{"compound": "butanal adsorbed on amorphous SiO2 with 2.1 OSiMe3 and 2.1 OH per nm²", "system": "molecular adsorbate, areal density 0.69 nm⁻²", "method": "RPBE-D3//r2SCAN+rVV10", "remark": "not checked against measurements; one small patch, and a learned potential made the glass; the surface is metastable, as it has a lower form; at best metastable, as a reacted form is lower in r2SCAN+rVV10", "adsorption energy E_ads (negative = exothermic) [eV]": -0.61}
{"compound": "amorphous In-Ga-Zn oxide (In:Ga:Zn = 1:2:1)", "system": "Ga atom (bonded to 4 O; 3.18 Å from the defect) (the higher in shift of 2 such) at interstitial H (charge +1; as a hydroxyl; nearest metals Zn at 2.5 Å, Zn at 2.5 Å, Zn at 2.5 Å, Ga at 3.2 Å and Ga at 3.2 Å)", "method": "r2SCAN", "remark": "not checked against measurements; a learned potential made the glass; without the cell's charged background, about 0.2 eV higher per unit of positive charge; with the core hole its sign may differ", "Ga 1s XPS binding energy shift (initial-state approximation) referenced to the mean of all Ga sites in the defect-free film [eV]": 0.15, "Ga 1s binding energy shift in the initial-state approximation, relative to the same atom without the defect [eV]": -0.02}
{"compound": "InGaZnO4 (amorphous, low density, 5.24 g/cm³)", "system": "Zn atom (bonded to 4 O; 2.65 Å from the defect) at interstitial H (charge -1; as H on metal; nearest metals In at 1.8 Å, Zn at 2.7 Å, Zn at 2.7 Å, Ga at 2.9 Å and Ga at 3.3 Å)", "method": "r2SCAN", "remark": "such values missed their lab check; a learned potential made the glass; usually not the lowest form at this charge", "zinc-67 quadrupolar coupling C_Q [MHz]": -16.5, "asymmetry ηQ of the quadrupole coupling tensor": 0.08}
{"compound": "clean Al(111)", "system": "Cl atom (in Cl2MoO; bonded to Mo, and to Al of the surface) of the adsorbed product of the step MoO2Cl2 → MoOCl2* + O*, θ = 0.91 nm⁻²", "method": "r2SCAN+rVV10", "remark": "the product may have lower forms", "Cl-Mo bond distance [Å]": 2.55, "adsorbate–surface Cl–Al bond length [Å]": 2.40, "Δz above the uppermost heavy atom of the adsorbate-free surface [Å]": 2.5}
{"compound": "tetragonal (P42/nmc) phase of HfO2 doped with Mg on 9.38% of cation sites, with 4.69% of the O sites vacant for charge compensation", "system": "0 GPa, Hf29Mg3O61 quasirandom supercell, single configuration", "method": "r2SCAN+rVV10", "remark": "the tetragonal cell is distorted, and is tetragonal only on average; nearer to cubic than to tetragonal", "volume per cation [Å3]": 32.62}
{"compound": "amorphous In-Ga-Zn oxide (In:Ga:Zn = 2:1:1)", "system": "O atom (bonded to 2 Ga and 1 Zn; 3.18 Å from the defect) at an O vacancy holding one H (charge +1; as H on metal; the missing O was bonded to 2 In and 1 Ga; nearest metals In at 2.1 Å, In at 2.1 Å, Ga at 2.8 Å, Zn at 3.7 Å and Ga at 3.9 Å)", "method": "LAK on r2SCAN geometries", "remark": "such values missed their lab check; a learned potential made the glass; includes a lasting rearrangement of the glass", "C_Q(¹⁷O) [MHz]": 4.11}
{"compound": "Pca2₁ HfO2 with 12.5% Y on cation sites, compensated by vacancies on 3.12% of O sites", "system": "(001) film, in-plane biaxial strain 0%, a single quasi-random Hf28Y4O62 configuration", "method": "LDA", "remark": "not checked against measurements", "average clamped static dielectric constant": 22.5, "out-of-plane static dielectric constant at fixed strain": 25.1, "⟨ε∞⟩": 4.99, "ε11^S (static, a = long axis)": 19.6, "clamped static relative permittivity along b": 22.8, "εc at fixed strain (static, polar axis)": 25.1}
{"compound": "surface reaction SiH3OC(CH3)(CHC(CH3)(O))_ads → acac_ads + SiH3_ads on Mo(111)", "system": "acac: acetylacetonate", "method": "rev-vdW-DF2", "remark": "not checked against measurements; a lower, chelated state may have been missed", "reaction energy relative to isolated adsorbed species, without coadsorbate interactions [eV]": -1.77}
{"compound": "interstitial F at the Σ5 (310)[001] symmetric tilt grain boundary in fluorite CoSi2", "system": "GB solute coverage = 1.12 atoms nm⁻²", "method": "r2SCAN", "remark": "a lower structure may exist", "smallest distance between an fluorine atom and any silicon atom [Å]": 1.80, "Bader-analysis charge state of the fluorine solute (negative = electrons gained) [e]": -0.99, "expansion normal to the boundary relative to the clean boundary [Å]": 0.10}
{"compound": "amorphous In-Ga-Zn oxide (In:Ga:Zn = 3:1:2)", "system": "O atom (bonded to 3 In and 1 Zn; 3.32 Å from the defect) at interstitial H (charge -1; as H on metal; nearest metals In at 1.7 Å, Ga at 2.9 Å, In at 3.0 Å, In at 3.4 Å and In at 3.4 Å)", "method": "r2SCAN", "remark": "such values missed their lab check; a learned potential made the glass; usually not the lowest form at this charge", "C_Q(¹⁷O) [MHz]": 2.29, "asymmetry ηQ of the quadrupole coupling tensor": 0.32}
{"compound": "a single Ru adatom at an A step (with a square microfacet), with Sb in every third site of its edge, of Ru(0001)", "method": "RPBE", "remark": "the same calculation in r2SCAN+rVV10 missed its lab check on barriers; the adatom is metastable, as it's lower once it enters or rearranges the surface; functionals disagree on its spin; the added element's arrangement is assumed", "upper-terrace diffusion barrier (hopping) [eV]": 0.688, "hop barrier for an adatom attached at the step's foot, moving along the step [eV]": 1.414, "activation energy for hopping down over the step edge, starting at the upper edge [eV]": 0.801, "ES barrier for descent by hopping, E_saddle(step) − E_saddle(terrace) [eV]": 0.376, "energy barrier for an adatom at the upper step edge to descend by exchange with a step-edge atom [eV]": 0.393, "step-edge (Ehrlich–Schwoebel) barrier for interlayer exchange, descent saddle minus terrace saddle [eV]": -0.032}
{"compound": "a-Al2O3 (7.2 OH/nm²)", "system": "reaction [C6H6N]* + WF6 → F* + [C6H6N]WF5 at a full inhibitor layer of aniline (bound by aniline + OH* → C6H6N* + H2O; 4.5 per nm²), less one molecule per cell,, 1.11 nm² surface unit cell", "method": "rev-vdW-DF2//r2SCAN+rVV10", "remark": "not checked against measurements; one patch of a glass that a learned potential made; the slab has a lower form", "E(separated products) − E(separated reactants) [eV]": -0.19}
{"compound": "aqueous [Cu(NH2OH)2(H2O)4]²⁺", "system": "octahedral, doublet, ligand bound by 1 O on N and 1 amine N, protonated at O on N and amine N; ligand, in any protonation state: hydroxylamine", "method": "ωB97M-V/SMD//B3LYP-D4 with 12 explicit outer waters", "summed IAO partial charge of the outer waters [e]": 0.45}
{"compound": "zinc-blende Ge0.5Si0.5", "system": "O interstitial, ordered approximant, zero net defect charge", "method": "PBEsol (partly with r2SCAN force constants) + T-matrix and Boltzmann transport", "remark": "the same calculation in r2SCAN missed its lab check; from a small supercell, whose images affect the defect strongly; the real, disordered material conducts heat much less well; rough, as an atom is too loosely held to be harmonic", "lattice contribution to the thermal conductivity at 300 K with 1 × 10¹⁷ defects per cm³ [W/(m·K)]": 109, "lattice thermal conductivity κL (300 K, 1e18 defects/cm³) [W/(m·K)]": 108, "300 K lattice thermal conductivity at a defect density of 1E19 cm-3 [W/(m·K)]": 98.4, "phononic thermal conductivity at 300 K with 1 × 10²⁰ defects per cubic centimeter [W/(m·K)]": 63.5, "lattice thermal conductivity at 300 K for a defect concentration of 1 × 10²¹ cm⁻³ [W/(m·K)]": 25.7}
{"compound": "a free-standing (001) film of 6 cation layers cut from tetragonal (P42/nmc) ZrO2", "system": "indexed on a 3.6 × 3.6 × 5.2 Å cell, with 1 × (O added as a peroxide) on each face per 26 Å² cell", "method": "one-shot HSE06 on r2SCAN+rVV10 orbitals and geometries", "remark": "not checked against measurements; the k-mesh can miss a band edge", "mean IE of the two faces [eV]": 8.20, "E_vac − E_CBM averaged over both faces [eV]": 3.08, "calculated band gap Eg (counting any surface states) [eV]": 5.12}
{"compound": "gas-phase ligand-exchange reaction MoCl5 + SiH3N(CH3)2 → Mo(N(CH3)2)Cl4 + SiH3Cl", "method": "ωB97M-V//ωB97X-D3(BJ)", "remark": "not checked against measurements", "enthalpy barrier at 298 K with respect to the free reactants on the doublet potential energy surface [kJ/mol]": 0.6}